First-principles data

Q: What does hybrid DFT (HSE06) give for antisite gallium on the phosphorus sublattice in GaP (charge -1, spin 1/2, about Cs symmetry, nucleus: Ga with 3 P at 2.35 to 2.37 Å and 1 Ga at 2.52 Å, 2.52 Å from the atom with the most spin) (remark: the isotropic part lacks core polarization)?
A: The isotropic ⁶⁹Ga hyperfine coupling a is 626 MHz and the axial ⁶⁹Ga hyperfine coupling b (A∥ = a + 2b) is 79.1 MHz.

Task: estimate the PBEsol on r2SCAN geometries result for vacancy-assisted iridium migration in OsAl (Pm-3m) (occupying the Al lattice site, associated with a missing Al atom) (remark: not checked against measurements; in the lowest pair an atom of Os has filled the Al vacancy and left its own site empty).
Answer: solute-vacancy binding energy (positive if they attract) 1.22 eV

Task: estimate the r2SCAN-D4//ωB97X-D3(BJ) result for the gas-phase ligand exchange Ru(CH2CHCH2)2(cod) + SiH3N(CH3)2 → Ru(CH2CHCH2)(N(CH3)2)(cod) + SiH3CH2CHCH2 (cod: 1,5-cyclooctadiene) (remark: not checked against measurements).
Answer: reaction enthalpy at 298 K 137.0 kJ/mol

Q: What does LAK on r2SCAN geometries give for an O atom (bonded to 2 In and 2 Zn; 3.39 Å from the defect) at interstitial H (charge -1; as a hydroxyl; nearest metals Zn at 2.4 Å, Zn at 2.4 Å, Zn at 2.4 Å, Ga at 2.6 Å and In at 2.7 Å) in amorphous In-Ga-Zn-O (In:Ga:Zn = 5:1:6) (remark: such values missed their lab check; a learned potential made the glass; it may ionize in a larger cell; metals trap two of the electrons, and in HSE06 such forms are almost never as stable as charge +1; includes a lasting rearrangement of the glass)?
A: The quadrupole coupling C_Q of ¹⁷O is -2.17 MHz.

Task: estimate the r2SCAN+rVV10 result for polar o-HfO₂ co-doped on the cation sublattice with Sc (6.25%) and P (6.25%) (cell and ions relaxed to zero stress, single Hf₂₈Sc₂P₂O₆₄ SQS cell, single-domain state, 1 along the long axis, 3 along P measured from the fluorite phase).
Answer: clamped-ion piezoelectric constant e33 0.51 C/m², internal-strain part of the piezoelectric constant e33 -1.93 C/m² and clamped-ion elastic constant C33 456 GPa

Q: What does r2SCAN-D4/SMD//B3LYP-D4 give for the aqueous cleavage of the Si-O bond of Si(CH3)3-OH (a cluster model of a low-k organosilicate) by water (helped by H3PO4) (3 further explicit waters, etchant at 1 mol/L, associative path) (remark: this method missed its lab check)?
A: The Gibbs energy of the reactant complex relative to the separated reactants (25 °C) is 19.1 kJ/mol, the Gibbs energy of the first transition state relative to the separated reactants (Si-O forms and H transfer, 25 °C) is 78.3 kJ/mol, the Gibbs energy of the intermediate relative to the separated reactants (adduct, 25 °C) is 78.6 kJ/mol and the Gibbs energy of the product complex relative to the separated reactants (25 °C) is 6.8 kJ/mol.

Task: estimate the hybrid DFT (HSE06) result for interstitial H near the interface of ZrO2/SiO2 on Si(001) (0.3 Å into the amorphous SiO2 from interface 4, the lower (001) face of Si against SiO2, bonded to 1 O at charge +1, bonded to 1 Si at charge -1) (remark: one site in one model; shallow levels aren't counted; its depth differs with its charge).
Answer: stable charge with the Fermi level at the VBM of Si 1 e and stable charge with the Fermi level at the CBM of Si -1 e

Task: estimate the HSE06 on r2SCAN+rVV10 geometries result for a CuInP2S6-type monolayer of CuBiP2Se6 in its polar form (upward-polarized state, vertical D/ε0 field applied, sign positive up, ionic positions fixed) (remark: not checked against measurements).
Answer: theoretical band gap at -2 V/nm 2.227 eV, theoretical band gap at 0 V/nm 2.241 eV and theoretical band gap at 2 V/nm 2.254 eV